DFT results

Compound & Symmetry & System & Method & Remark & Formation enthalpy [eV] \\
\hline
rhombohedral TiNb$_{2}$Hf$_{2}$C$_{5}$ & R3m, no. 160 & neutral hafnium monovacancy (V$_\text{Hf}$) (site 2 of 2), 40-atom cell, from the pure elements & rev-vdW-DF2 & doubtful: it includes the strain energy of another functional's geometry & 7.22 \\
tetragonal MnHf$_{4}$ & I4/m, no. 87 & neutral antisite hafnium on the manganese sublattice (Hf$_\text{Mn}$), 25-atom cell, Hf-rich & MACE-MPA-0 (machine-learned potential) & doubtful & 1.49 \\
orthorhombic Sc$_{5}$Te$_{2}$ & Cmcm, no. 63 & neutral scandium monovacancy (V$_\text{Sc}$) (site 2 of 5), 28-atom cell, Sc-rich & DFT-HSE06 & doubtful: it includes the strain energy of another functional's geometry & 0.20 \\
orthorhombic Mg$_{2}$CaS$_{3}$ & Immm, no. 71 & neutral magnesium monovacancy (V$_\text{Mg}$), 30-atom cell, from the pure elements & DFT-PBEsol & doubtful & 5.58 \\
monoclinic Na$_{2}$HOBr & P2$_{1}$/m, no. 11 & neutral hydrogen monovacancy (V$_\text{H}$), 30-atom cell, from the pure elements & DFT-PBEsol & - & 3.20 \\
In8P5As3 & P3m1 & neutral In vacancy (site 6 of 8), 48-atom cell, from the pure elements & MACE-MPA-0 (machine-learned potential) & - & 3.18 \\
V2W & Fd-3m & neutral V-on-W antisite, 24-atom cell, W-rich & rev-vdW-DF2 & doubtful: it includes the strain energy of another functional's geometry & 0.27 \\
tetragonal Pd$_{4}$Hf$_{3}$Mg & P4/mmm, no. 123 & neutral magnesium monovacancy (V$_\text{Mg}$), 32-atom cell, from the pure elements & PET-OMat-S (machine-learned potential) & - & 1.75 \\
InAuNiSn & P3m1 & neutral Sn vacancy (site 2 of 3), 36-atom cell, from the pure elements & DFT-HSE06 & doubtful: it includes the strain energy of another functional's geometry & 1.85 \\
trigonal Al$_{2}$Ta$_{3}$ZrC$_{2}$ & P3m1, no. 156 & neutral antisite tantalum on the aluminum sublattice (Ta$_\text{Al}$) (next to 6 Al and 6 Ta), 32-atom cell, from the pure elements & DFT-r2SCAN & - & 1.16 \\
orthorhombic GaRhY & Pnma, no. 62 & neutral gallium monovacancy (V$_\text{Ga}$), 24-atom cell, from the pure elements & DFT-r2SCAN & - & 2.36 \\
hexagonal PbZr$_{2}$C & P6$_{3}$/mmc, no. 194 & neutral antisite zirconium on the lead sublattice (Zr$_\text{Pb}$), 32-atom cell, from the pure elements & DFT (LDA) & doubtful: it includes the strain energy of another functional's geometry & 1.67 \\
tetragonal Mg$_{2}$Ca$_{6}$Ba & P4/mmm, no. 123 & neutral calcium monovacancy (V$_\text{Ca}$) (site 3 of 3), 36-atom cell, from the pure elements & PET-MAD-S 1.6 (machine-learned potential) & - & 1.04 \\
Nb5GaSb2 & C2/c & neutral Sb vacancy, 32-atom cell, from the pure elements & DFT-HSE06 & doubtful: it includes the strain energy of another functional's geometry & 4.04 \\
monoclinic NbTiO$_{4}$ & Cm, no. 8 & neutral oxygen monovacancy (V$_\text{O}$) (site 7 of 9), 36-atom cell, from the pure elements & MACE-MPA-0 (machine-learned potential) & - & 5.21 \\
monoclinic SnCu$_{2}$S$_{2}$Se & Cm, no. 8 & neutral antisite tin on the selenium sublattice (Sn$_\text{Se}$), 36-atom cell, from the pure elements & DFT-HSE06 & doubtful: it includes the strain energy of another functional's geometry & 1.73 \\